Simulation summary

compound	symmetry	theory	result
CdZn₂TeSe₂	Cc	HSE06	calculated minimum direct band gap 2.03 eV
Ta₃Fe₂Si	Pc	r2SCAN	heat of formation -0.33 eV/atom